the aqueous oxidation of the Si-H bond of Si(SiH3)3-H (a cluster model of silicon) by HOCl, 3 further explicit waters, etchant at 1 mol/L, one-step oxidation by LC-ωPBE-D3(BJ)/SMD//B3LYP-D4 (remark: this method missed its lab check) -> Gibbs energy of the transition state relative to the separated reactants (Si-O forms, H-O forms, Si-H breaks, O-Cl breaks and H transfer, 25 °C) 163.5 kJ/mol